Simulation summary

ZnS (I-4m2, no. 119), neutral V(S), biaxial ε∥ = -1% on (001), 32 atoms/cell | DFT-PBEsol | mean outward shift of the defect site's first shell of neighbours: -0.349 Å | largest shift of a host atom: 0.350 Å
In3GaP3Sb (Pm, no. 6), neutral V(P) (next to 4 In), supercell of 32 atoms | DFT-PBEsol | mean outward shift of the defect site's first shell of neighbours: -0.153 Å | largest shift of a host atom: 0.879 Å
HfZrO4 (Pc, no. 7), neutral Zr(Hf), supercell of 24 atoms | DFT-PBEsol | mean outward shift of the defect site's first shell of neighbours: 0.009 Å | largest shift of a host atom: 0.013 Å
CuGa5Se8 (P-42m, no. 111), neutral Cu(Ga) (site 2 of 2), supercell of 28 atoms | DFT-PBEsol | mean outward shift of the defect site's first shell of neighbours: -0.047 Å | largest shift of a host atom: 0.076 Å
GeSi2O6 (C2, no. 5), neutral V(O) (site 2 of 3), supercell of 36 atoms | DFT-PBE | mean outward shift of the defect site's first shell of neighbours: -0.282 Å | largest shift of a host atom: 0.424 Å
Ga2S2Te (I41md, no. 109), neutral Te(S), supercell of 30 atoms | DFT-PBEsol | mean outward shift of the defect site's first shell of neighbours: 0.036 Å | largest shift of a host atom: 0.132 Å
GaAl2Sb3 (P3m1, no. 156), neutral Sb(Ga), supercell of 24 atoms | DFT (r2SCAN) | mean outward shift of the defect site's first shell of neighbours: 0.257 Å | largest shift of a host atom: 0.321 Å
ScIn2GaO6 (R3), neutral In-on-Ga antisite, 40-atom cell | DFT-PBEsol | mean outward shift of the defect site's first shell of neighbours: 0.120 Å | largest shift of a host atom: 0.162 Å